Calculated properties

| Compound | Case | Theory | Remark | Result |
|---|---|---|---|---|
| C40 TaSi2(0001) with a flat, clean surface | p(1×1) cell | PBEsol+SOC + Boltzmann transport | the same calculation in r2SCAN missed its lab check on pure metals | complement of the specularity parameter, 1 - p (0 for specular scattering) 0.088; one surface's contribution to (ρ − ρ_0)d in a thick film, averaged over all current directions 2.34 μΩ cm nm; thickness times the resistivity added by one surface of a thick film, for current along whichever of two perpendicular surface axes is less resistive 2.23 μΩ cm nm; surface-scattering resistivity contribution times thickness, per surface of a thick film, with current along the more resistive of two perpendicular in-plane directions 2.45 μΩ cm nm; degree of diffuse electron scattering 1 - p without relaxation (0 when purely specular) 0.082; thickness-normalised excess resistivity Δρ·d for one surface of a thick film, 100% diffuse scattering 26.49 μΩ cm nm |
| thin SiOCH layer, melted and quenched, on top of an fcc-Al(111) surface | layer with 52 atoms nm⁻², mean of 2 structures, cell cross-section 111 Å² | r²SCAN + Boltzmann transport | this method missed its lab check; a learned potential made the layer | complement of the specularity parameter, 1 - p (0 for specular scattering) 0.867; surface-scattering contribution to the resistivity–thickness product per surface, thick-film limit 8.21 μΩ cm nm |
| (111) surface of L1_2 Al3Zr with one O adatom per cell | surface cell area 116 Å² | LAK + Boltzmann transport | the same calculation in r2SCAN missed its lab check on pure metals; a wider cell would probably scatter more | complement of the specularity parameter, 1 - p (0 for specular scattering) 0.530; surface-scattering contribution to the resistivity–thickness product per surface, thick-film limit 9.32 μΩ cm nm; diffuse scattering cross-section per defect, σ_diff 4.7 Å²; increase in ρt over the clean surface, normalized to 1 defect per nm² 0.83 μΩ cm nm |
| F adatom on fcc Rh(111), one per surface cell | surface cell area 100 Å² | LAK + Boltzmann transport | the same calculation in r2SCAN missed its lab check | complement of the specularity parameter, 1 - p (0 for specular scattering) 0.777; surface-scattering contribution to the resistivity–thickness product per surface, thick-film limit 4.02 μΩ cm nm; diffuse scattering cross-section per defect, σ_diff 12.3 Å²; increase in ρt over the clean surface, normalized to 1 defect per nm² 0.64 μΩ cm nm |
| Al-terminated CsCl-type NiAl(100) with 16.0 O atoms per nm², deposited at random and annealed | mean over 2 configurations, 131 Å² surface unit cell | r²SCAN + Boltzmann transport | this method missed its lab check on pure metals | complement of the specularity parameter, 1 - p (0 for specular scattering) 0.477; surface-scattering contribution to the resistivity–thickness product per surface, thick-film limit 5.42 μΩ cm nm |
| bcc Mo(100) under a thin melt-quenched TiN layer | layer of 44 atoms per nm², mean of 2 samples, 159 Å² surface cell | LAK + Boltzmann transport | the same calculation in r2SCAN missed its lab check; a learned potential made the layer; the bare face reconstructs in this cell; so thin a layer can crystallize, which makes the result depend on the cell; a lower electronic state was found but not used | complement of the specularity parameter, 1 - p (0 for specular scattering) 0.708; surface-scattering contribution to the resistivity–thickness product per surface, thick-film limit 9.52 μΩ cm nm |
| Al-terminated θ-CuAl2(001) under a thin melt-quenched TiN layer | layer of 44 atoms per nm², mean of 2 samples, 144 Å² surface cell | LAK + Boltzmann transport | the same calculation in r2SCAN missed its lab check on pure metals; a learned potential made the layer; so thin a layer can crystallize, which makes the result depend on the cell | complement of the specularity parameter, 1 - p (0 for specular scattering) 0.653; surface-scattering contribution to the resistivity–thickness product per surface, thick-film limit 13.21 μΩ cm nm |
| Al-terminated θ-CuAl2(110) with 8.0 N atoms per nm², deposited at random and annealed | mean of 2 samples, cut with its top layer 1.35 Å above the next (Al) layer, termination variant 1, 163 Å² surface cell | PBEsol + Boltzmann transport | the same calculation in r2SCAN missed its lab check on pure metals | complement of the specularity parameter, 1 - p (0 for specular scattering) 0.923; one surface's contribution to (ρ − ρ_0)d in a thick film, averaged over all current directions 11.53 μΩ cm nm; resistivity size-effect coefficient per surface, Δρ × t, thick-film limit, transport along [001] 10.79 μΩ cm nm; resistivity size-effect coefficient per surface, Δρ × t, thick-film limit, transport along [1-10] 12.26 μΩ cm nm |
| hcp Ru(10-10) with a flat, clean surface | cut with its top layer 0.78 Å above the next, primitive surface cell | LAK + Boltzmann transport | the same calculation in r2SCAN missed its lab check | complement of the specularity parameter, 1 - p (0 for specular scattering) 0.441; one surface's contribution to (ρ − ρ_0)d in a thick film, averaged over all current directions 2.98 μΩ cm nm; resistivity size-effect coefficient per surface, Δρ × t, thick-film limit, transport along [1-210] 3.25 μΩ cm nm; resistivity size-effect coefficient per surface, Δρ × t, thick-film limit, transport along [0001] 2.73 μΩ cm nm; degree of diffuse electron scattering 1 - p without relaxation (0 when purely specular) 0.379; thickness-normalised excess resistivity Δρ·d for one surface of a thick film, 100% diffuse scattering 6.76 μΩ cm nm |
| D022 Al3Ti(112) with a flat, clean surface | surface cell area 110 Å² | LAK + Boltzmann transport | the same calculation in r2SCAN missed its lab check on pure metals | complement of the specularity parameter, 1 - p (0 for specular scattering) 0.689; one surface's contribution to (ρ − ρ_0)d in a thick film, averaged over all current directions 17.42 μΩ cm nm; resistivity size-effect coefficient per surface, Δρ × t, thick-film limit, transport along [11-1] 18.42 μΩ cm nm; resistivity size-effect coefficient per surface, Δρ × t, thick-film limit, transport along [1-10] 16.35 μΩ cm nm; degree of diffuse electron scattering 1 - p without relaxation (0 when purely specular) 0.676; thickness-normalised excess resistivity Δρ·d for one surface of a thick film, 100% diffuse scattering 25.27 μΩ cm nm |
| thin Si3N4 layer, melted and quenched, on top of an fcc-Ir(100) surface | layer with 47 atoms nm⁻², mean of 2 structures, cell cross-section 118 Å² | PBEsol+SOC + Boltzmann transport | the same calculation in r2SCAN missed its lab check; a learned potential made the layer | complement of the specularity parameter, 1 - p (0 for specular scattering) 0.878; surface-scattering contribution to the resistivity–thickness product per surface, thick-film limit 6.75 μΩ cm nm |
| bcc Mo(100) with one surface Mo vacancy per cell | surface cell area 159 Å² | r²SCAN + Boltzmann transport | this method missed its lab check; the bare face reconstructs in this cell | complement of the specularity parameter, 1 - p (0 for specular scattering) 0.735; surface-scattering contribution to the resistivity–thickness product per surface, thick-film limit 9.41 μΩ cm nm; diffuse scattering cross-section per defect, σ_diff 16.1 Å²; increase in ρt over the clean surface, normalized to 1 defect per nm² 2.06 μΩ cm nm |